Computed values

According to HSE06 on r²SCAN+rVV10 geometries, an unsupported (011) nanosheet comprising 8 cationic layers of orthorhombic Pca21-HfO2 (polar axis c, with 1 × (O replaced by NH) on each face per 37 Å² cell) (remark: not checked against measurements; includes the effect of the field from its faces' net charge; it may have no barrier to the lower form; rough, as the bare film leaves this phase; only metastable) has a ΔE_rxn of the bare slab with NH3, evolving H2O, per O exchanged for NH (negative if exothermic) of 1.923 eV.